First-principles data

MS-PBEl gives Ga4Ge2TeSe in I-4, #82 (remark: doubtful: the gap is so narrow that the bands may be inverted) an effective mass of electrons of 0.02 mₑ.

BEEF-vdW predicts that Lu4SnC2P in P-6m2, #187 has a DOS near EF (about ±0.2 eV) of 0.268 states/eV per atom.

PET-OMat-S (machine-learned potential) gives CaFe2As2 in P-3m1, #164 (remark: not the ground state) a lowest zone-center optical phonon frequency (negative if imaginary) of 96.13 cm^-1.

PBEsol+SOC predicts that NbRuSi2 in P4/nmm has a DOS near EF (about ±0.2 eV) of 0.634 states/eV per atom.

r²SCAN+rVV10 predicts that Zn3MoO6 in R-3 has a V/N of 10.8 A^3/atom.

GGA-PBEsol gives AuCd-type MoIr ((001) in-plane biaxial strain of -1%) a lowest zone-center optical phonon frequency (negative if imaginary) of 119.0 cm^-1.

GGA-PBEsol predicts that HfTeF2 in R3m, #160 has a directionally averaged hole effective mass (harmonic mean) of 0.287 mₑ, a Hill shear modulus of 46.95 GPa, an E_VRH of 123.8 GPa, a C11 of 221.8 GPa and a C12 of 121.4 GPa.

HSE06 hybrid DFT predicts that TaAu in Cmme, #67 has a DOS near EF (about ±0.2 eV) of 0.585 states/eV per atom and a mean Fermi velocity ⟨vF⟩ of 5.503 10⁵ m/s.